Calculated properties

Calculations on ZrAl [Cmcm] (on the lattice of ZrSi) with PBEsol yield an electronic density of states near the Fermi level (within about 0.2 eV) of 0.783 states/eV per atom.